When a neutral Cu-on-Al antisite in ZrCuAl (P$\bar{6}$m2, #187) (36 atoms per supercell, pure elements as reference) is calculated with SOGGA (remark: doubtful: it includes the strain energy of another functional's geometry), the E$_{f}$ is 1.3 eV.
We ran PBEsol on a neutral Li interstitial in Cd$_{2}$P$_{2}$O$_{7}$ (P$\bar{1}$, #2) (44 atoms per supercell, pure elements as reference) and found that its E$_{f}$ is -0.6 eV.
We ran HSE06 on a neutral La vacancy in LaAsS (Pnma) (48-atom cell, from the pure elements) (remark: doubtful: it includes the strain energy of another functional's geometry) and found that its E$_{f}$ is 8.3 eV.
When a neutral Na-on-Sn antisite (site 1 of 2) in ordered Na$_{0.5}$Li$_{0.5}$SnBr$_{3}$ (R3, #146) (30 atoms per supercell, pure elements as reference) is calculated with SevenNet-0+D3(BJ) (machine-learned potential), the E$_{f}$ is -1.6 eV.